Computed values

At the r2SCAN level, triclinic Ag2HgSnS2TeSe (P1, #1) shows a formation enthalpy of -0.27 eV atom⁻¹.